| Compound | System | Functional | Remark | Result |
|---|---|---|---|---|
| Cl⁻ coordination to aqueous [CrCl(H2O)5]²⁺ forming [CrCl2(H2O)4]⁺ and releasing H2O | - | LC-ωPBE-D3(BJ)/SMD//B3LYP-D4 with no outer waters | the same calculation in ωB97M-V/SMD missed its lab check; the method's mean absolute error on like measurements is 8.8 log units | log10 of the complex formation constant at 25 °C 10.8 |
| formation of [Ru(C2H3N3)(H2O)5]³⁺ from [Ru(H2O)6]³⁺ and C2H3N3 in water with loss of H2O | ligand, in any protonation state: 1,2,3-triazole | LC-ωPBE-D3(BJ)/SMD//B3LYP-D4 with no outer waters | the same calculation in ωB97M-V/SMD missed its lab check; the method's mean absolute error on like measurements is 8.8 log units | log10 of the complex formation constant at 25 °C 9.9 |
| the aqueous equilibrium [Cu(H2O)6]²⁺ + C2H3N3 ⇌ [Cu(C2H3N3)(H2O)5]²⁺ + H2O | ligand, in any protonation state: 1,2,4-triazole | ωB97M-V/SMD//B3LYP-D4 with 12 explicit outer waters | this method missed its lab check; the method's mean absolute error on like measurements is 1.8 log units | log10 of the complex formation constant at 25 °C 3.3; ΔG° of reaction at 25 °C -18.9 kJ mol⁻¹ |
| the aqueous equilibrium [Cd(H2O)7]²⁺ + C3H4N2 ⇌ [Cd(C3H4N2)(H2O)5]²⁺ + 2 H2O | ligand, in any protonation state: imidazole | DLPNO-CCSD(T)/CBS//B3LYP-D4 plus ωB97M-V/SMD solvation with no outer waters | the same calculation in ωB97M-V/SMD missed its lab check; the method's mean absolute error on like measurements is 9.5 log units | log10 of the complex formation constant at 25 °C 5.8 |
| the aqueous equilibrium [Fe(H2O)6]³⁺ + C2H3N3 ⇌ [Fe(C2H3N3)(H2O)5]³⁺ + H2O | ligand, in any protonation state: 1,2,4-triazole | PBE0-D3(BJ)/SMD//B3LYP-D4 with 12 explicit outer waters | the same calculation in ωB97M-V/SMD missed its lab check; the method's mean absolute error on like measurements is 2.2 log units | log10 of the complex formation constant at 25 °C 0.4 |
| complexation equilibrium [Co(H2O)6]²⁺ + NO3⁻ ⇌ [Co(NO3)(H2O)5]⁺ + H2O in water | ligand, in any protonation state: nitrate | ωB97M-V/C-PCM//B3LYP-D4 with no outer waters | the same calculation in ωB97M-V/SMD missed its lab check | log10 of the complex formation constant at 25 °C 3.8 |
| reaction [In(H2O)6]³⁺ + C4H4NO2⁻ ⇌ [In(C4H4NO2)(H2O)5]²⁺ + H2O in aqueous solution | ligand, in any protonation state: succinimidate | PBE0-D3(BJ)/SMD//B3LYP-D4 with 12 explicit outer waters | the same calculation in ωB97M-V/SMD missed its lab check; the method's mean absolute error on like measurements is 2.2 log units; a structure keeps a stray imaginary mode | log10 of the complex formation constant at 25 °C 10.8 |
| formation of [Ga(CH4N2S)(H2O)5]³⁺ from [Ga(H2O)6]³⁺ and CH4N2S in water with loss of H2O | ligand, in any protonation state: thiourea | ωB97M-V/C-PCM//B3LYP-D4 with no outer waters | the same calculation in ωB97M-V/SMD missed its lab check | log10 of the complex formation constant at 25 °C 0.8 |
| aqueous complex formation ([Pb(H2O)6]^2+ + HPO4^2- = [Pb(HPO4)(H2O)3] + 3 H2O) | ligand, in any protonation state: phosphate | r2SCAN-D4/SMD//B3LYP-D4 with no outer waters | the same calculation in ωB97M-V/SMD missed its lab check; the method's mean absolute error on like measurements is 8.8 log units | log10 of the complex formation constant at 25 °C 16.4 |
| reaction [Ru(H2O)6]³⁺ + C2F3O2⁻ ⇌ [Ru(C2F3O2)(H2O)5]²⁺ + H2O in aqueous solution | ligand, in any protonation state: trifluoroacetate | r2SCAN-D4/SMD//B3LYP-D4 with no outer waters | the same calculation in ωB97M-V/SMD missed its lab check; the method's mean absolute error on like measurements is 8.8 log units | log10 of the complex formation constant at 25 °C 9.9 |
| the aqueous equilibrium [Fe(H2O)6]²⁺ + C6H5N3 ⇌ [Fe(C6H5N3)(H2O)5]²⁺ + H2O | ligand, in any protonation state: benzotriazole | ωB97M-V/SMD//B3LYP-D4 with no outer waters | this method missed its lab check; the method's mean absolute error on like measurements is 8.1 log units | log10 of the complex formation constant at 25 °C -0.1; ΔG° of reaction at 25 °C 0.6 kJ mol⁻¹ |
| aqueous-phase conversion of [In(H2O)6]³⁺ to [In(C2H4NO2)(H2O)4]²⁺ by uptake of C2H4NO2⁻ and loss of 2 H2O | ligand, in any protonation state: glycinate | r2SCAN-D4/SMD//B3LYP-D4 with no outer waters | the same calculation in ωB97M-V/SMD missed its lab check; the method's mean absolute error on like measurements is 8.8 log units | log10 of the complex formation constant at 25 °C 19.9 |
| aqueous equilibrium [Zr(H2O)8]⁴⁺ + Cl⁻ ⇌ [ZrCl(H2O)7]³⁺ + H2O | - | r2SCAN-D4/SMD//B3LYP-D4 with no outer waters | the same calculation in ωB97M-V/SMD missed its lab check; the method's mean absolute error on like measurements is 8.8 log units | log10 of the complex formation constant at 25 °C 8.8 |
| complexation equilibrium [Pd(H2O)4]²⁺ + C3H3N2⁻ ⇌ [Pd(C3H4N2)(OH)(H2O)2]⁺ + H2O in water | ligand, in any protonation state: pyrazole | ωB97M-V/SMD//B3LYP-D4 with 12 explicit outer waters | this method missed its lab check; the method's mean absolute error on like measurements is 1.8 log units; a structure keeps a stray imaginary mode | log10 of the complex formation constant at 25 °C 19.9; ΔG° of reaction at 25 °C -113.8 kJ mol⁻¹ |
| aqueous equilibrium [Co(H2O)6]³⁺ + C2H4O7P2⁴⁻ ⇌ [Co(C2H4O7P2)(H2O)3]⁻ + 3 H2O | ligand, in any protonation state: 1-hydroxyethane-1,1-diphosphonate | LC-ωPBE-D3(BJ)/SMD//B3LYP-D4 with no outer waters | the same calculation in ωB97M-V/SMD missed its lab check; the method's mean absolute error on like measurements is 8.8 log units; a ligand is largely a radical, so the oxidation state is only formal | log10 of the complex formation constant at 25 °C 61.3 |
| aqueous equilibrium [Sc(H2O)7]³⁺ + C2H4O7P2⁴⁻ ⇌ [Sc(C2H5O7P2)(OH)(H2O)3]⁻ + 3 H2O | ligand, in any protonation state: 1-hydroxyethane-1,1-diphosphonate | r2SCAN-D4/SMD//B3LYP-D4 with no outer waters | the same calculation in ωB97M-V/SMD missed its lab check; the method's mean absolute error on like measurements is 8.8 log units | log10 of the complex formation constant at 25 °C 48.4 |
| reaction [Al(H2O)6]³⁺ + NO3⁻ ⇌ [Al(NO3)(H2O)5]²⁺ + H2O in aqueous solution | ligand, in any protonation state: nitrate | ωB97M-V/SMD//B3LYP-D4 with 12 explicit outer waters | this method missed its lab check; the method's mean absolute error on like measurements is 1.8 log units | log10 of the complex formation constant at 25 °C -1.0; ΔG° of reaction at 25 °C 5.5 kJ mol⁻¹ |
| complexation equilibrium [Fe(H2O)6]²⁺ + H3SiO4⁻ ⇌ [Fe(H3SiO4)(H2O)5]⁺ + H2O in water | ligand, in any protonation state: silicate | ωB97M-V/SMD//B3LYP-D4 with 12 explicit outer waters | this method missed its lab check; the method's mean absolute error on like measurements is 1.8 log units | log10 of the complex formation constant at 25 °C 3.8; ΔG° of reaction at 25 °C -21.6 kJ mol⁻¹ |
| formation of [Pt(C2H4NO2)(H2O)2]⁺ from [Pt(H2O)4]²⁺ and C2H4NO2⁻ with release of 2 H2O in aqueous solution | ligand, in any protonation state: glycinate | ωB97M-V/C-PCM//B3LYP-D4 with no outer waters | the same calculation in ωB97M-V/SMD missed its lab check | log10 of the complex formation constant at 25 °C 39.5 |
| formation of [Zn(C2H4NO2)(H2O)4]⁺ from [Zn(H2O)6]²⁺ and C2H4NO2⁻ with release of 2 H2O in aqueous solution | ligand, in any protonation state: glycinate | ωB97M-V/C-PCM//B3LYP-D4 with no outer waters | the same calculation in ωB97M-V/SMD missed its lab check | log10 of the complex formation constant at 25 °C 16.8 |
| the aqueous equilibrium [Ce(H2O)8]³⁺ + NH2OH ⇌ [Ce(NH2OH)(H2O)7]³⁺ + H2O | ligand, in any protonation state: hydroxylamine | ωB97M-V/C-PCM//B3LYP-D4 with no outer waters | the same calculation in ωB97M-V/SMD missed its lab check | log10 of the complex formation constant at 25 °C 2.0 |
| ZnCl(H2O)5+ + Cl- = ZnCl2(H2O)2 + 3 H2O (aqueous) | - | r2SCAN-D4/SMD//B3LYP-D4 with 12 explicit outer waters | the same calculation in ωB97M-V/SMD missed its lab check; the method's mean absolute error on like measurements is 1.9 log units | log10 of the complex formation constant at 25 °C 1.0 |
| complexation equilibrium [Co(H2O)6]²⁺ + C2H3N4⁻ ⇌ [Co(C2H3N4)(H2O)5]⁺ + H2O in water | ligand, in any protonation state: 3-amino-1,2,4-triazole | r2SCAN-D4/SMD//B3LYP-D4 with no outer waters | the same calculation in ωB97M-V/SMD missed its lab check; the method's mean absolute error on like measurements is 8.8 log units | log10 of the complex formation constant at 25 °C 10.9 |
| aqueous-phase conversion of [Ru(H2O)6]³⁺ to [Ru(C5HF6O2)(H2O)4]²⁺ by uptake of C5HF6O2⁻ and loss of 2 H2O | ligand, in any protonation state: hexafluoroacetylacetonate | PBE0-D3(BJ)/SMD//B3LYP-D4 with 12 explicit outer waters | the same calculation in ωB97M-V/SMD missed its lab check; the method's mean absolute error on like measurements is 2.2 log units | log10 of the complex formation constant at 25 °C 9.7 |